DFT results

We ran r2SCAN+U on rhombohedral Au1 Cr1 O2 [No. 166] and found that its cell volume per atom is 12.1 A^3/atom.
When monoclinic Cl4 Mg1 Rb1 Tl1 [No. 11] is calculated with r2SCAN+rVV10, the cell volume per atom is 29.5 A^3/atom.
When orthorhombic Ir2 Mn1 V1 [No. 25] is calculated with r²SCAN, the cell volume per atom is 13.6 A^3/atom.
When tetragonal Fe1 V2 W1 [No. 123] is calculated with r²SCAN, the cell volume per atom is 13.6 A^3/atom.
When tetragonal Ag2 In1 Mg1 [No. 123] is calculated with r²SCAN, the cell volume per atom is 19.0 A^3/atom.
When Sc12Co6Sb [Im-3] is calculated with r²SCAN, the cell volume per atom is 19.1 A^3/atom.
When monoclinic C10H12Br4O [No. 4] is calculated with r2SCAN+rVV10, the cell volume per atom is 11.6 A^3/atom.
We ran r²SCAN on hexagonal Co7 V1 [No. 187] and found that its cell volume per atom is 10.8 A^3/atom.